Computed values

formula	symmetry	functional	remark	E_mix (ref. InGa3N4 and AlGa3N4, both Cm) [meV per atom]
Ga6InAlN8	P1	GGA-PBEsol	doubtful: it relaxed to a cell whose proportions differ from the given one's by over 8%	1.165